## Ti10PdSb5 (space group I422)
DFT-r2SCAN results
minimum Pd–Sb interatomic distance: 2.63 Å
closest Ti–Ti contact distance: 2.63 Å
minimum Ti–Sb interatomic distance: 2.76 Å

## RbCu2F4 (space group C2/c)
r2SCAN+U results
minimum Cu–F interatomic distance: 1.90 Å
minimum Rb–F interatomic distance: 2.77 Å

## rhombohedral Y2Pt2Zn15 (space group R-3m)
DFT-r2SCAN results
closest Zn–Zn contact distance: 2.53 Å
minimum Pt–Zn interatomic distance: 2.66 Å
minimum Y–Pt interatomic distance: 2.91 Å

## K2MnV4O12 (space group P21/c)
r2SCAN+U results
minimum V–O interatomic distance: 1.62 Å
minimum Mn–O interatomic distance: 2.10 Å
minimum K–O interatomic distance: 2.76 Å

## tetragonal SrIr2SnSb (space group P4/nmm)
DFT-r2SCAN results
minimum Ir–Sb interatomic distance: 2.60 Å
minimum Ir–Sn interatomic distance: 2.68 Å
minimum Sr–Ir interatomic distance: 3.40 Å

## monoclinic GaTeI (space group P21/c)
r2SCAN+rVV10 results
minimum Ga–I interatomic distance: 2.55 Å
minimum Ga–Te interatomic distance: 2.63 Å

## monoclinic Rb2Cu3CoF12 (space group C2/m)
r2SCAN+U results
minimum Co–F interatomic distance: 1.83 Å
minimum Cu–F interatomic distance: 1.89 Å
minimum Rb–F interatomic distance: 2.91 Å

## triclinic C13H13Cl2CuN3OS (space group P-1)
r2SCAN+rVV10 results
minimum Cu–O interatomic distance: 1.95 Å
minimum H–Cl interatomic distance: 2.21 Å
minimum Cu–Cl interatomic distance: 2.25 Å

## orthorhombic SrPdPtGa5 (space group Imm2)
DFT-r2SCAN results
minimum Pd–Ga interatomic distance: 2.39 Å
minimum Pt–Ga interatomic distance: 2.42 Å
minimum Sr–Pt interatomic distance: 3.35 Å

## hexagonal Zr6FeAl2 (space group P-62m)
DFT-r2SCAN results
minimum Zr–Fe interatomic distance: 2.60 Å
minimum Zr–Al interatomic distance: 2.95 Å

## monoclinic Ti4Cr2C3As3 (space group C2/c)
DFT-r2SCAN results
minimum Cr–C interatomic distance: 2.09 Å
minimum Ti–C interatomic distance: 2.15 Å
minimum Cr–As interatomic distance: 2.57 Å

## rhombohedral ScHf2Ru4Al (space group R-3m)
DFT-r2SCAN results
minimum Hf–Ru interatomic distance: 2.63 Å
minimum Ru–Al interatomic distance: 2.67 Å
minimum Sc–Ru interatomic distance: 2.74 Å

## triclinic C9H8INO2S (space group P-1)
r2SCAN+rVV10 results
minimum C–H interatomic distance: 1.09 Å
minimum C–N interatomic distance: 1.16 Å
minimum C–O interatomic distance: 1.22 Å
closest C–C contact distance: 1.38 Å
minimum C–S interatomic distance: 1.70 Å
minimum C–I interatomic distance: 2.06 Å

## monoclinic Ca2NiIn2 (space group C2/m)
DFT-r2SCAN results
minimum Ni–In interatomic distance: 2.57 Å
minimum Ca–Ni interatomic distance: 3.15 Å

## Y3Ge4 (space group Cmcm)
DFT-r2SCAN results
closest Ge–Ge contact distance: 2.59 Å
minimum Y–Ge interatomic distance: 2.91 Å

## cubic YAuZnIn (space group F-43m)
DFT-r2SCAN results
minimum Au–In interatomic distance: 2.98 Å
minimum Y–Au interatomic distance: 2.98 Å
minimum Y–Zn interatomic distance: 2.98 Å